DFT results

Compound; Case; Functional; Largest force drawing H back toward the surface [eV/Å]; Upward shift of the hydrogen atom where the force is largest [Å]; Angle between the flight direction and the surface normal as the H comes clear [degrees]; Surface-parallel component of the H kinetic energy at escape [eV]; Slab kinetic energy as the H atom clears the surface [eV]; Largest slab-atom displacement at the moment the ejected H comes clear [Å]
Si(100)-(2×1), with one H on each dimer atom, then modified (added HCl: 1.7 per nm²); recoil ejection of H from the surface, kick along the outward normal to the H atom, which has 1 H-Si bond to the surface and lies 0.56 Å below the highest atom, 1.18 nm² cell at 0 K, one trajectory after a recoil of 3.701 eV; r²SCAN molecular dynamics; 2.93; 0.53; 26; 0.04; 0.03; 0.07